With DFT (PBE), we obtain for PtCo₃GeSi₃ in R3, #146 a N(E) within ~0.2 eV of EF of 0.460 states/eV per atom.
Calculations on Co₂Fe in I4/mmm, #139 with DFT (PBE) yield a N(E) within ~0.2 eV of EF of 0.790 states/eV per atom, a Fermi velocity averaged over the Fermi surface of 3.748 10⁵ m/s, a spin polarization near EF of -55.22 % and a largest local spin magnetic moment μ_spin of 2.576 μ_B.